DFT results

compound & system & theory & isotropic HFCC for ¹³C [MHz] & dipolar part of the ¹³C hyperfine interaction, (A∥ − A_iso)/2 [MHz] & local spin population from Voronoi analysis [electrons] \\
\hline
cubic diamond (C) & magnesium substitutional next to the hydrogen interstitial, charge 0, spin 1/2, about Cs symmetry, nucleus: C with 4 C at 1.47 to 1.56 Å, 1.47 Å from the atom with the most spin, mean of 2 alike & DD-PBE0 on HSE06 geometries & -10.4 & 2.09 & 0.010 \\
4H-SiC & substitutional gallium impurity at the silicon site next to a substitutional vanadium impurity at the silicon site, 4H polytype, charge -1, spin 1/2, on the hexagonal site of Si and the quasi-cubic site of Si, about Cs symmetry, nucleus: C with 2 Si at 1.84 Å, 1 V at 1.92 Å and 1 Ga at 2.02 Å, 1.92 Å from the atom with the most spin & DD-PBE0 on HSE06 geometries & -20.9 & -2.01 & -0.022 \\